Simulation summary

- ZnGa₂Te₂Se₂ (C2, No. 5): r²SCAN+rVV10 and r²SCAN frequency of the strongest IR mode 225 cm^-1, band strength A of the most intense IR absorption 268 km/mol, total IR intensity 1245 km/mol, highest polar longitudinal optical phonon frequency 252 cm^-1
- barium scandium gallium sulfide (Ba₂ScGaS₅) (Cmc2₁, No. 36): r²SCAN+rVV10 and r²SCAN frequency of the strongest IR mode 229 cm^-1, band strength A of the most intense IR absorption 731 km/mol, total IR intensity 3884 km/mol, highest polar longitudinal optical phonon frequency 397 cm^-1